| formula | symmetry | case | method | remark | result |
|---|---|---|---|---|---|
| a-InGaZnO<sub>4</sub> (low density, 5.24 g/cc) | - | O atom (bonded to 1 In and 2 Ga; 2.97 Å from the defect) at an O vacancy (charge 0; the missing O was bonded to 1 Ga and 2 Zn; nearest metals Ga at 1.6 Å, Zn at 1.7 Å, Zn at 2.1 Å, Zn at 2.9 Å and Ga at 3.0 Å) | HSE06 on r2SCAN geometries | such values missed their lab check; a learned potential made the glass; includes a lasting rearrangement of the glass | quadrupole coupling C_Q of ¹⁷O 6.07 MHz |
| reaction Mo((CH3)3CN)2(N(CH3)2)2* → Mo((CH3)3CN)(N(CH3)2)2* + (CH3)3CN* on Mo(110) precovered with 3.4 N(CH3)2 per nm² | - | surface cell area 1.75 nm² | harmonic transition-state theory on RPBE//rev-vdW-DF2 | may be too fast, as any rise to the separated fragments isn't counted; the reactant is unbound in this method, so this means little | log10 of the forward rate constant in s⁻¹ (200 °C) -52.5; log10 of the forward rate constant in s⁻¹ (300 °C) -42.5; log10 of the forward rate constant in s⁻¹ (400 °C) -35.5 |
| Sn_Si defect in the topmost plane of the Si-terminated (10-12) surface of TaSi<sub>2</sub> | - | - | r2SCAN+rVV10 on rescaled rev-vdW-DF2 geometries | the same calculation in rev-vdW-DF2 missed its lab check on pure metals | substitution energy (Sn taken from solid α-Sn, Si returned to solid Si) -0.06 eV; segregation energy (from the like site 4.2 Å deep, negative if this site is favored) -1.80 eV |
| surface-bound CHC on the Ni-terminated (100) plane of delta-phase Ni<sub>2</sub>Si (unit-cell axes b < a < c) | - | surface cell area 1.05 nm² | RPBE//rev-vdW-DF2 | not checked against measurements | mean formation energy per adsorbate (6.7 per nm², against CH4(g) and H2(g)) 4.21 eV; mean formation energy per adsorbate (7.6 per nm², against CH4(g) and H2(g)) 4.28 eV |
| Cu (111), bare | - | hexamethyldisilazane adsorbed, 10 Pa gas pressure, 0.88 nm² cell | transition-state theory on r2SCAN+rVV10 | crowded by its periodic images | log10 of the equilibrium fractional coverage by the intact molecule, ignoring reactions (250 °C) -4.6 |
| amorphous WO<sub>3</sub> surface bearing 4.1 OH groups per square nanometer, a model of the native oxide on W metal | - | reaction [C4H12NSi]H* + MoCl5 → [C4H12NSi]MoCl4* + HCl at a full inhibitor layer of bis(dimethylamino)dimethylsilane (bound by SiMe2(NMe2)2 + 2 H* → SiC4H13N* + C2H7N; 2.0 per nm²), 10 Pa gas pressure, 1.46 nm² cell | transition-state theory on HSE06-D3(BJ)//r2SCAN+rVV10 | not checked against measurements; a product has no bond to the surface, and might desorb; one patch of a glass that a learned potential made; other bonds change too; the reference layer relaxed to a lower form; with estimated vibrations | log10 of the reverse rate constant in s⁻¹ (400 °C) 6.1; Arrhenius activation energy of desorption of the gaseous product (400 °C) 0.40 eV; log10 of the rate constant of desorption of the gaseous product in s⁻¹ (400 °C) 11.8 |
| 2,2,6,6-tetramethyl-3,5-heptanedione (enol) adsorbed on bare Co(0001) | - | molecular adsorbate, areal density 0.68 nm⁻² | rev-vdW-DF2 | the same calculation in r2SCAN+rVV10 missed its lab check | adsorption energy (negative if bound) -1.23 eV |
| the aqueous half-reaction [MoO2F3(OH)]²⁻ + e⁻ ⇌ [MoO2F3(OH)]³⁻ | - | - | PBE0-D3(BJ)/SMD//B3LYP-D4 with no outer waters and a literature proton hydration energy | the same calculation in ωB97M-V/SMD missed its lab check; the method's mean absolute error on like measurements is 0.38 V | standard reduction potential vs SHE -1.39 V |
| gas-phase reaction MoO2Br2 + Si(NH2)4 → MoO2(NHSi(NH2)3)Br + HBr | - | second reactant: a molecular model of an amino group; surface modeled: silicon nitride | PW6B95-D3(BJ)//ωB97X-D3(BJ) | not checked against measurements; the saddle lies below the separated products; another of the model's groups binds in the highest saddle, which may lie too low | activation enthalpy at 298 K (from separated reactants, singlet path) -6.6 kJ/mol |
| alpha-quartz SiO2 | P3221 | B on Si's site next to P on Si's site, charge +1, spin 1/2, about C1 symmetry | DFT-HSE06 | - | net spin on all the B atoms -0.02 electrons; net spin on all the O atoms 1.02 electrons; net spin on all the P atoms 0.00 electrons; net spin on all the Si atoms 0.00 electrons |
| TiCl4 adsorbed on fluorinated bixbyite In2O3(111), with 3.4 bridging F per nm² | - | coverage 0.56 per nm², intact | RPBE-D3//r2SCAN+rVV10 | not checked against measurements; a bond of the surface opens | adsorption energy (negative if bound) -1.30 eV |
| Al adatom on Al<sub>2</sub>Ca(311) (C15 phase, Ca-terminated) | - | unreconstructed surface, lowest-energy termination | PBEsol + transition-state theory with r2SCAN vibrations | the same calculation in r2SCAN missed its lab check on pure metals' adatoms; a lower path may exist; this ideal face wouldn't be stable in equilibrium | log10 of the defect's own diffusion coefficient in cm²/s at 300 °C (across [0-11]) -13.7 |